Calculated properties

the gas-phase dissociative electron attachment e⁻ + MgCp(iPr) → Mg(iPr)⁻ + Cp
functional: r²SCAN-D4//ωB97X-D3(BJ)
remark: not checked against measurements
thermochemical threshold at 0 K: 2.61 eV

gas-phase dissociative ionization e⁻ + Te(NMe2)(OH) → Te(OH) + NMe2⁺ (rearranged) + 2 e⁻
functional: B2GP-PLYP-D3(BJ)//ωB97X-D3(BJ)
remark: not checked against measurements
thermochemical threshold at 0 K: 7.73 eV

gas-phase dissociative ionization e⁻ + Sb(SiMe3)Cl2 → Sb(SiMe3)Cl + Cl⁺ + 2 e⁻
functional: B2GP-PLYP-D3(BJ)//ωB97X-D3(BJ)
remark: not checked against measurements
thermochemical threshold at 0 K: 16.21 eV

the gas-phase dissociative ionization e⁻ + NbCl5(NHMe2) → NbCl4(NHMe2) + Cl⁺ + 2 e⁻
functional: PBE0-D3(BJ)//ωB97X-D3(BJ)
remark: not checked against measurements
thermochemical threshold at 0 K: 15.85 eV

the gas-phase ion-pair formation e⁻ + SbH2(NEt2) → SbH(NEt2)⁺ + H⁻ + e⁻
functional: ωB97M-V//ωB97X-D3(BJ)
remark: not checked against measurements
thermochemical threshold at 0 K: 8.47 eV

gas-phase ion-pair formation e⁻ + Mo(NMe2)2 → Mo(NMe2)⁻ + NMe2⁺ (rearranged) + e⁻
functional: B2GP-PLYP-D3(BJ)//ωB97X-D3(BJ)
remark: not checked against measurements; spin-contaminated
thermochemical threshold at 0 K: 8.54 eV

the gas-phase dissociative electron attachment e⁻ + TaF4(NiPr2) → TaF3(NiPr2)⁻ (rearranged) + F
functional: ωB97M-V//ωB97X-D3(BJ)
remark: not checked against measurements
thermochemical threshold at 0 K: 4.89 eV

the gas-phase dissociative ionization e⁻ + CoCp(py) → CoCp⁺ + pyridine + 2 e⁻, py: pyridine
functional: PBE0-D3(BJ)//ωB97X-D3(BJ)
remark: not checked against measurements
thermochemical threshold at 0 K: 8.14 eV